First-principles data

We ran DFT-r2SCAN on LaMgPtZn2 (Imm2) and found that its field gradient Vzz (La) is 8.34 ×10²¹ V/m², its field gradient's asymmetry (La) is 0.33, its quadrupole coupling size (La) is 41.5 MHz, its highest NQR line (La) is 8.80 MHz, its field gradient Vzz (Mg) is -0.87 ×10²¹ V/m² and its field gradient's asymmetry (Mg) is 0.88.
We ran r²SCAN+U on Rb2Cu(CO3)2 (Fdd2) and found that its formation energy is -1.68 eV/atom.
When Cm2(C2O4)3·6H2O (P-1) is calculated with r²SCAN+rVV10, the calculated band gap with spin-orbit coupling is 2.84 eV.
When ScMn4Pd15 (P4/mmm) is calculated with DFT-r2SCAN, the formation energy is -0.46 eV/atom.
We ran DFT-r2SCAN on the 119Sn Mössbauer spectrum of Y4Ni2SnGe4 (C2/m) and found that its isomer shift against CaSnO3 or SnO2 (Sn) is 2.01 mm/s, its quadrupole splitting (Sn) is 1.62 mm/s, its field gradient Vzz (Sn) is -19.4 ×10²¹ V/m² and its field gradient's asymmetry (Sn) is 0.27.
We ran DFT-r2SCAN on SrLaPd2P2 (P-3m1) and found that its reflectance (450 nm) is 31 %, its reflectance (550 nm) is 36 %, its reflectance (633 nm) is 37 % and its reflectance (650 nm) is 38 %.
When Fr2HgI2Cl2 (P21/m) is calculated with r²SCAN+rVV10, the nearest neighbours (Hg–Cl) is 2.61 Å, the nearest neighbours (Hg–I) is 2.74 Å and the nearest neighbours (Fr–Cl) is 3.50 Å.
We ran DFT-r2SCAN on Na2Cd2IrO6 (C2/m) and found that its sizes of spin moments (with spin-orbit coupling, Ir) is 1.04 μB.
When PrScSi (I4/mmm) is calculated with DFT-r2SCAN, the electrons per atom (filled shells, Pr 5d) is 2.2, the band centre from the Fermi level (filled shells, Pr 5d) is -1.58 eV, the electrons per atom (filled shells, Sc 3d) is 1.8, the band centre from the Fermi level (filled shells, Sc 3d) is -1.48 eV, the electrons per atom (filled shells, Si 3p) is 3.3 and the band centre from the Fermi level (filled shells, Si 3p) is -1.97 eV.
We ran DFT-r2SCAN on TiTaS3 (P21/m) (remark: metallic, and in good metals electrons carry most of the heat) and found that its bulk over shear modulus is 1.67, its longitudinal sound speed is 5.15 km/s, its transverse sound speed is 2.97 km/s, its mean sound speed is 3.30 km/s, its Debye temperature is 377 K and its minimum lattice thermal conductivity is 0.91 W/(m K).
When potassium trithiostannate (P-1) is calculated with r²SCAN+rVV10, the formation energy is -1.10 eV/atom.
When BaMg13 (Fm-3c) is calculated with DFT-r2SCAN, the states at the Fermi level per eV per atom of its element (Ba 5d) is 1.01.